Calculations on hexagonal La2O3(0001) with 0.8 HBr nm⁻² adsorbed on the initially clean surface (1.20 nm² surface cell) with r2SCAN+rVV10 (remark: from a provisional projection) yield a mean ICOHP of the intact back bonds to La before the modification (surface O bonded to 1 H of the added atoms) of -4.56 eV and a mean ICOHP of the intact back bonds to La after the modification (surface O bonded to 1 H of the added atoms) of -2.83 eV.